Calculations on the reaction RuO2* → RuO* + O* on Ru(0001) precovered with 5.9 N per nm² (1.02 nm² cell) with harmonic transition-state theory on RPBE//rev-vdW-DF2 (remark: any barrier to entering the layer is left out) yield a log10 of the unblocked reaction probability per gas-surface encounter at 300 °C (no blocking by the layer) of 0.0.
With harmonic transition-state theory on optB88-vdW//rev-vdW-DF2, we obtain for MoO2I2(a) → MoO2I(a) + I(a) on the Mo(110) surface with a preadsorbed carbon density of 8.9 atoms/nm² (surface cell area 1.12 nm²) (remark: the same calculation in rev-vdW-DF2 missed its lab check on clean surfaces' barriers; the layer has a lower arrangement that the search missed; the surface itself rearranges; the layer rearranges into a higher form than its reference, and a lower one may exist; may include a further rebuilding of the surface) a log10 of the unblocked reaction probability per gas-surface encounter at 300 °C (no blocking by the layer) of 0.0.
Calculations on the reaction Rh(C2H4)2(Cp)* → Rh(C2H4)(Cp)* + C2H4* on Rh(111) precovered with 5.1 H per nm² (surface cell area 1.57 nm²) with harmonic transition-state theory on rev-vdW-DF2 (remark: this method missed its lab check on clean surfaces' barriers; a lower path, on which other bonds change too, may exist; any barrier to entering the layer is left out; only an estimate, as no saddle converged; may be too fast, as any rise to the separated fragments isn't counted) yield a log10 of the unblocked reaction probability per gas-surface encounter at 300 °C (no blocking by the layer) of -0.5.